DFT results

one Br atom on unsupported monolayer graphene containing a six-atom ring vacancy with substitutional O at its 6 edge sites was studied in HSE06-D3(BJ) on r2SCAN+rVV10 geometries (remark: barely checked against measurements), where its energy relative to an adatom on the pristine sheet (at its deepest site) equals -0.16 eV.